Within DFT (r2SCAN), AcZnAl3 (#107) is found to have a bulk resistivity times mean free path along the axis where the product is largest of 35.4 ×10⁻¹⁶ Ω m².

Within DFT (r2SCAN), Sc4Rh2Ir (#166) is found to have a bulk resistivity times mean free path along the axis where the product is largest of 16.3 ×10⁻¹⁶ Ω m².

Y2ScRu3 (#65) was studied in DFT (r2SCAN), where its bulk resistivity times mean free path along the axis where the product is largest equals 9.30 ×10⁻¹⁶ Ω m².

Within DFT (r2SCAN), Sr3Ir3Zn (#63) is found to have a bulk resistivity times mean free path along the axis where the product is largest of 34.0 ×10⁻¹⁶ Ω m² and a current spin polarisation P of -14 %.

ScTi2P (#63) was studied in DFT (r2SCAN), where its bulk resistivity times mean free path along the axis where the product is largest equals 31.0 ×10⁻¹⁶ Ω m² and its current spin polarisation P equals 2 %.

Within DFT (r2SCAN), MoCrB2 (#119) is found to have a bulk resistivity times mean free path along the axis where the product is largest of 33.3 ×10⁻¹⁶ Ω m².

uranium disilicide (USi2) (#141) was studied in DFT (r2SCAN), where its bulk resistivity times mean free path along the axis where the product is largest equals 28.8 ×10⁻¹⁶ Ω m².

9R sodium (#166) was studied in DFT (r2SCAN), where its bulk resistivity times mean free path along the axis where the product is largest equals 14.6 ×10⁻¹⁶ Ω m².

Within DFT (r2SCAN), Y5Rh2Ge (#140) is found to have a bulk resistivity times mean free path along the axis where the product is largest of 25.5 ×10⁻¹⁶ Ω m².

FeRhAu2 (#99) was studied in DFT (r2SCAN), where its bulk resistivity times mean free path along the axis where the product is largest equals 14.2 ×10⁻¹⁶ Ω m² and its current spin polarisation P equals 50 %.

Within DFT (r2SCAN), Ta2FeNi (#38) is found to have a bulk resistivity times mean free path along the axis where the product is largest of 54.0 ×10⁻¹⁶ Ω m².

Within DFT (r2SCAN), Sr2MgPt4Ge3 (P-4m2) is found to have a bulk resistivity times mean free path along the axis where the product is largest of 22.7 ×10⁻¹⁶ Ω m².

Mg3HfZr12 (P4/mmm) was studied in DFT (r2SCAN), where its bulk resistivity times mean free path along the axis where the product is largest equals 32.3 ×10⁻¹⁶ Ω m².

Within DFT (r2SCAN), PdCu3Au3 (#148) is found to have a bulk resistivity times mean free path along the axis where the product is largest of 10.3 ×10⁻¹⁶ Ω m².

Nb2VSe4 (C2/m) was studied in DFT (r2SCAN), where its bulk resistivity times mean free path along the axis where the product is largest equals 112 ×10⁻¹⁶ Ω m².

Within DFT (r2SCAN), Ba2PdPtGa6 (#166) is found to have a bulk resistivity times mean free path along the axis where the product is largest of 48.2 ×10⁻¹⁶ Ω m².

Mg2NiPt (I4/mmm) was studied in DFT (r2SCAN), where its bulk resistivity times mean free path along the axis where the product is largest equals 15.4 ×10⁻¹⁶ Ω m².

Co2NiGe (#123) was studied in DFT (r2SCAN), where its bulk resistivity times mean free path along the axis where the product is largest equals 23.9 ×10⁻¹⁶ Ω m².

Within DFT (r2SCAN), Y4Rh9Ga5 (R-3m) is found to have a bulk resistivity times mean free path along the axis where the product is largest of 32.2 ×10⁻¹⁶ Ω m².

Ag5PdTe6 (#12) was studied in r²SCAN+rVV10, where its bulk resistivity times mean free path along the axis where the product is largest equals 25.2 ×10⁻¹⁶ Ω m².

Ti6RhBi2 (P-62m) was studied in DFT (r2SCAN), where its bulk resistivity times mean free path along the axis where the product is largest equals 72.9 ×10⁻¹⁶ Ω m².

CaCuAuSi2 (#119) was studied in DFT (r2SCAN), where its bulk resistivity times mean free path along the axis where the product is largest equals 15.8 ×10⁻¹⁶ Ω m².

Within DFT (r2SCAN), Pd5CuAs (P4/mmm) is found to have a bulk resistivity times mean free path along the axis where the product is largest of 13.1 ×10⁻¹⁶ Ω m².

Within r²SCAN+rVV10, HfTe3 (Cmcm) is found to have a bulk resistivity times mean free path along the axis where the product is largest of 349 ×10⁻¹⁶ Ω m².